Computed values

At the r²SCAN level, NiCr2GeO6 in R3 shows a computed bandgap energy of 2.61 eV. According to r²SCAN+U, Ti$_{2}$AsF in Cmmm, #65 has a largest atomic magnetic moment of 1.30 μB, a magnetisation μ$_{0M}$ of 0.00 T, a spin polarization ratio at the Fermi energy (absolute value) of 0.00 % and a magnetic energy difference ΔE = E$_{other}$ − E$_{FM}$ (lowest-energy other order) of -28.5 meV per magnetic atom. At the r²SCAN level, the (301) surface of LuCr$_{2}$Ga$_{4}$ in I4/mmm, #139 shows a vacuum work function of 4.01 eV. At the r²SCAN+rVV10 level, ZnSnSiO$_{5}$ in P2$_{1}$/c, #14 shows a mass density of 4.92 g/cc, a ΔE vs. competing phases of 50 meV atom⁻¹ and a cohesive energy of 5.28 eV atom⁻¹. According to r²SCAN+rVV10, Au$_{3}$TaSe$_{4}$ in P$\bar{4}$3m, #215 has a modulus of elasticity in shear of 16 GPa and an elastic modulus of 43 GPa. According to r²SCAN, TiCoB in Pnma, #62 has an incompressibility of 242 GPa. According to r²SCAN, Hf$_{2}$W$_{7}$Bi in P4/mmm, #123 has a mass density of 16.78 g/cc, a ΔE vs. competing phases of 135 meV atom⁻¹, a cohesive energy of 7.04 eV atom⁻¹ and a N(E$_{F}$) of 0.43 per eV per atom. At the r²SCAN level, Sr$_{6}$Ge in P2$_{1}$/m, #11 shows a heat of formation of -0.26 eV atom⁻¹.